Calculations on the first transition state in the aqueous oxidation of the Ge-Ge bond of GeH(OH)2-GeH3 (a cluster model of germanium) by H2O2 with HCl (3 further explicit waters, etchant at 1 mol/L, its parts already together, multistep oxidation; at this point: Ge-O forms and 2 H transfers) with ωB97M-V/SMD//B3LYP-D4 yield a Wiberg index of the scissile Ge–Ge bond to the leaving group of 0.94, an IAO net charge q(Ge) of the central atom of 1.00 e, an intrinsic atomic orbital (IAO) charge of the departing germanium of 0.28 e and a WBI(Ge–O, forming) of 0.46.
Calculations on Ruddlesden-Popper Sr$_{5}$Ti$_{4}$O$_{13}$ with 2 K_Sr + 2 Ta_Ti in a supercell of 2 formula units (lowest-energy configuration located, stress-free cell, space-group symmetry C2, ideal RP axes chosen with a ≤ b) with DFT (LDA) (remark: not checked against measurements; includes local shifts around the defects) yield an avg. Ti polar shift ∥ a of 0.000 angstrom, an average Ti polar off-centering along b of 0.000 angstrom and an average c-axis polar displacement of titanium atoms of 0.003 angstrom.
Calculations on substitutional Sn on the Hf site paired with the Li interstitial in monoclinic HfO$_{2}$ (charge +1, atom: Li with 5 O at 1.83 to 2.22 Å, 1 Sn at 2.41 Å and 1 Hf at 2.62 Å, part of the defect) with DFT-r2SCAN yield a ground-state Bader charge of Li of 0.83 e.
Calculations on substitutional Zn on the Al site paired with substitutional Zr on the Al site in AlN (aluminum nitride) (charge -1, spin 1/2, about Cs symmetry, nucleus: Zr with 5 N at 1.99 to 2.70 Å, part of the defect and with the most spin) with DFT-HSE06 (remark: hardly checked against measurements for such a metal; much of the isotropic part may be the PAW potential's error; the isotropic part is numerically unsure by about 3 MHz; the orbital term is left out, and may be large; the isotropic part lacks core polarization) yield an isotropic component of the ⁹¹Zr hyperfine tensor of 99.2 MHz.
Calculations on Ag on Zn's site next to F on O's site in wurtzite ZnO (P63mc) (charge +1, spin 1/2, about Cs symmetry, nucleus: Zn with 4 O at 1.96 to 1.98 Å, 3.53 Å from the atom with the most spin) with DFT-HSE06 (remark: the isotropic part lacks core polarization) yield a ⁶⁷Zn isotropic hyperfine interaction A$_{iso}$ of -4.81 MHz and a ⁶⁷Zn anisotropic hyperfine constant b (A∥ = a + 2b) of 0.90 MHz.
Calculations on substitutional Sb on the Y site in C-type O$_{3}$Y$_{2}$ (at the Y site with 6 O neighbors (average distance 2.28 Å), spin moment 0 μB in the 0 charge state and 1 μB in the -1 charge state, with the -1 charge state in a metastable structure) with DD-r2SCAN (remark: one charge is never the lowest (negative U)) yield a ΔQ (0/-1) of 6.49 amu^½ Å and a maximum atomic displacement between charge states 0 and -1 of 0.52 angstrom.
Calculations on an O atom (bonded to 1 H at 0.98 Å and 3 In at 2.19 to 2.28 Å; bonded to the added H; 3.1 Å into the amorphous In2O3 from the interface) at an In vacancy with added 3 H (charge +6; 3.0 Å into the amorphous In2O3 from the interface) in a stack of amorphous HfO2 on amorphous In2O3 with r2SCAN ΔSCF on HSE06 geometries (remark: atoms' shifts narrowly missed their lab check; one small model of the interface; includes a wider rearrangement of the stack; an unsure alignment) yield an O 1s XPS peak shift toward higher binding energy from the average position inside the amorphous In$_{2}$O$_{3}$ before the defect is introduced of 2.45 eV.
With DD-RSH-CAM, we obtain for the C interstitial in MgZn$_{3}$Se$_{4}$ (magnesium zinc selenide) (P$\bar{4}$3m) (ordered phase of the alloy) (remark: a lower state may be missing; a charge may not be stable; this method missed its lab check) a lowest stable charge state q of -2 e.
Calculations on Si-Si bond cleavage in SiF$_{3}$-SiH$_{2}$PH$_{2}$ by OH⁻ in aqueous solution (P-doped Si cluster model) (extra explicit waters: 3, etchant: 1 M, mechanism: associative) with r2SCAN-D4/SMD//B3LYP-D4 (remark: this method missed its lab check; the change with temperature is unreliable) yield a log10(k$_{Eyring}$/s⁻¹) per bond at 80 °C with 1 mol/L etchant of 3.3.
Calculations on the second intermediate in the aqueous cleavage of the Si-Ge bond of SiH2-Ge on an edge of a ten-atom cage cut from silicon and capped with H, as on a (100) face, with Si elsewhere (a cluster model of SiGe) by HF (3 further explicit waters, etchant at 1 mol/L, associative path; at this point: with the bond broken and a new group on the center) with ωB97M-V/SMD//B3LYP-D4 yield a bond order (Wiberg) of the Si–Ge linkage to the departing fragment of 0.07, an IAO net charge q(Si) of the central atom of 0.89 e, an intrinsic atomic orbital (IAO) charge of the departing germanium of -0.39 e and a Wiberg bond order of the new Si–F bond of 0.55.
Calculations on nitrogen on the oxygen site near the interface of a-HfO$_{2}$ on a-In$_{3}$GaZn$_{2}$O$_{8}$ (site in the amorphous HfO$_{2}$ film, 0.5 Å off interface 1, bonds to 2 hafnium, 1 indium and 1 zinc) with HISS (remark: one site in one model; a metastable level in HSE06; the same calculation in HSE06 missed its lab check) yield a 0/-1 CTL referenced to the VBM of amorphous In$_{3}$GaZn$_{2}$O$_{8}$ of 1.33 eV.
Calculations on initially clean GaAs(110) after adsorption of 22.2 F atoms per nm² (1.35 nm² slab cell) with r2SCAN+rVV10 (remark: a rebuilt layer, which a real surface needn't reach; this method missed its lab check on level shifts) yield a change in vacuum level on surface modification, aligned to the potential in the slab interior of 2.41 eV.
Calculations on the removal of one surface atom as GaF3(g) on GaN(10$\bar{1}$0) terminated with one F per top Ga and one H per top N, after adsorption of 6.1 HF per nm² (0.99 nm² slab cell) with r2SCAN+rVV10 (remark: not checked against measurements; a rebuilt layer, which a real surface needn't reach; an upper bound) yield an energy cost of removal at the easiest site found, with any ligands abstracted from the surface of 2.37 eV.
Calculations on a regular Si–N bond near the Si$_{3}$N$_{4}$/Al$_{0.25}$Ga$_{0.75}$N interface on the polar faces (1.1 Å into the amorphous Si3N4 from interface 2, the N face, (000-1), of Al0.25Ga0.75N against Si3N4, total charge 0, reaction: among the atoms of Si-N + a free H atom, a step that forms N-H) with HISS (remark: one path at one site in one model; a more direct path may be much lower; an end point may not be fully relaxed; the start is hardly a minimum; the climb out of an intermediate well exceeds this barrier; more than one step, with one saddle converged; not checked against measurements) yield an energy barrier from the initial state to the transition state of 0.02 eV.
Calculations on an ordered monolayer of the phosphonic acid C8H19O3P (R-PO(OH)2 → RPO3H* + H*, R = octyl, H* on a surface anion) on bare tetragonal SrTiO3(001), SrO-ended (areal density 2.2 nm⁻², 2-molecule supercell) with rev-vdW-DF2 (remark: not checked against measurements; protons moved, so the layer isn't quite the equation's product; includes a rearrangement of the surface) yield a per-molecule reaction energy ΔE$_{r}$ (from the uncoated surface and gaseous reactant, ΔE$_{r}$ < 0 favorable) of -3.91 eV and a reaction energy per unit area relative to the uncoated surface and gas-phase molecules (negative = favorable) of -8.6 eV/nm².
Calculations on an O atom (neighbours Ga at 1.88 Å (which has 4 O), Ga at 1.95 Å (5 O), Ga at 1.96 Å (4 O); 3.83 Å from the defect) at an O vacancy holding one H (charge +1; as H on metal; the missing O was bonded to 2 Ga and 1 Zn; nearest metals Ga at 1.7 Å, Ga at 2.2 Å, Zn at 2.7 Å, Ga at 2.9 Å and Ga at 3.5 Å) in amorphous mixed oxide of indium, gallium and zinc in the atomic proportions 1:4:1 with LAK on r2SCAN geometries (remark: such values missed their lab check; a learned potential made the glass) yield an oxygen-17 quadrupolar coupling C_Q of 4.97 MHz and an EFG asymmetry parameter η of 0.39.
Calculations on the band of the rock of CH3 bonded to Al (the 2nd highest in wavenumber of 4 such; one mode per cell) at the reacting site before the step AlMe2* → AlMe* + Me* (earlier: AlMe3 monomer dissociates at its bond to Me) on bare a-InGaZnO$_{4}$ (1.2 nm² per periodic cell) with r2SCAN+rVV10 (remark: one small patch, and a learned potential made the glass) yield a relative weight of the specified vibration in the band of 74 %.
Calculations on nickel at the (10$\bar{1}$3)[1$\bar{2}$10] symmetric tilt grain boundary in hcp ruthenium (most stable site, solute coverage of 1 atom per 0.67 nm²) with DFT-r2SCAN yield a distance from the Ni solute to the nearest Ru atom of 2.49 angstrom, a Ni solute charge from Bader analysis of 0.00 e and a Ni solute Voronoi volume of 13.6 Å^3.
With PBE0-D3(BJ) on r2SCAN+rVV10 geometries, we obtain for the reaction Si-CH3 + H2S → Si-SH + CH4 of one molecule with one Si-CH3 bond in Si$_{27}$C$_{18}$O$_{45}$H$_{54}$ model of porous organosilicate glass (SiCOH) with two methyls for every three silicon atoms (3-bond average, typical sites) (remark: the same calculation in r2SCAN+rVV10 missed its lab check on reaction energies; the glass is a bond-switching model) an E(reacted glass) + E(gas-phase by-product) − E(pristine glass) − E(gas-phase reactant) of -0.64 eV.
Calculations on nitrogen on the oxygen site near the interface of a-SiO$_{2}$ on a-InGaZnO$_{4}$ (5.5 Å into the amorphous SiO2 from interface 1, at a site bonded to 2 Si, Fermi level at the VBM of amorphous InGaZnO4, against N2 molecules and O2 molecules) with HISS (remark: one site in one model; not converged with the cell's size; not checked against measurements) yield a defect formation energy in charge state +2 of 1.94 eV.
With DFT-HSE06, we obtain for a vacant Si site near the boundary between Si$_{2}$N$_{2}$O and a Si(001) substrate (d = 0.9 Å into Si from interface 1, site coordinated by 2 N and 2 Si atoms) (remark: one site in one model; its rebonding leaves an atom further out short of a bond) a total spin magnetisation in charge state +2 of 0.00 μ_B and a minimum N-Si distance across the vacancy (q = +2) of 1.76 angstrom.
Calculations on an O atom (bonded to 1 In and 2 Zn; 2.90 Å from the defect) at an O vacancy with one H 2.6 Å away (charge -1; as H on metal; the missing O was bonded to 2 In and 1 Zn; the metals nearest to the vacant site are Zn at 1.7 Å, In at 1.7 Å, In at 1.9 Å, In at 3.2 Å and Zn at 3.7 Å) in indium zinc oxide (amorphous, 1 In per 2 Zn) with DFT-r2SCAN (remark: not checked against measurements; a learned potential made the glass; metals trap two of the electrons, and in HSE06 such forms are almost never as stable as charge +1; without the cell's charged background, about 0.2 eV higher per unit of positive charge; with the core hole its sign may differ) yield an initial-state O 1s core-level shift (CLS) from the mean O binding energy in the defect-free film of -0.52 eV and an initial-state ΔBE(O 1s) vs. the same atom without the defect of -0.16 eV.
With RPBE//rev-vdW-DF2, we obtain for the reaction Si3H8* → SiH3SiH2* + SiH3* on Si-terminated TaSi2(10-12) precovered with 7.9 Br per nm² (1.53 nm² cell) (remark: the surface itself rearranges; an adsorbed state may be short-lived; the layer has a lower arrangement that the search missed; the layer rearranges into a higher form than its reference, and a lower one may exist; may include a further rebuilding of the surface; only an estimate, as no saddle converged) a reverse activation barrier from the separately adsorbed products of 1.12 eV.
Calculations on a surface Zr atom (bonded to 6 O; 1.4 Å below the adsorbate-free surface's top heavy atom) beside intact adsorbed EtCOOH on hydroxyl-covered monoclinic ZrO$_{2}$($\bar{1}$11) with a bridging OH density of 4.5 × 10¹⁴ cm⁻² (coverage = 0.75/nm2) with HSE06 ΔSCF on r2SCAN+rVV10 geometries (remark: its lab check passed, but had no case like this; its calibration, in a metal, may not carry over; at best metastable, as a reacted form is lower; a bond of the surface opens; less sure for a transition metal in a compound) yield a binding energy E$_{b}$ of the zirconium 3d5/2 level with respect to the vacuum level of the surface without adsorbates (calibrated to one measured line) of 186.46 eV.